DFT results

When BAs [F-43m] (under a constant hydrostatic tension of 2 GPa, in shear on (111) along [11-2], other stresses relaxed, stress and strain counted from the hydrostatic state) is calculated with DFT-r2SCAN, the B-As bond length (most elongated bond of this type) under a shear strain of 0% is 2.083 Å, the B-As bond length (most elongated bond of this type) under a shear strain of 1.4% is 2.083 Å, the B-As bond length (most elongated bond of this type) under a shear strain of 3.5% is 2.084 Å, the B-As bond length (most elongated bond of this type) under a shear strain of 7% is 2.089 Å, the B-As bond length (most elongated bond of this type) under a shear strain of 10.5% is 2.097 Å and the B-As bond length (most elongated bond of this type) under a shear strain of 14% is 2.106 Å.